{"compound": "FeIr₄Mg₃", "space_group": "P4/mmm", "method": "LDA", "total magnetic moment per atom [Bohr magnetons per atom]": 0.36}
{"compound": "Mo₂Ta₂S₅Te₃", "space_group": "P3m1", "method": "SOGGA", "remark": "doubtful", "total magnetic moment per atom [Bohr magnetons per atom]": 0.03}
{"compound": "ZrCrGe", "space_group": "I4/mmm", "system": "on the lattice of ZrVGe", "method": "PBEsol", "total magnetic moment per atom [Bohr magnetons per atom]": 0.04}
{"compound": "Fe₂CdSi", "space_group": "P4/mmm", "method": "PBEsol", "total magnetic moment per atom [Bohr magnetons per atom]": 0.54}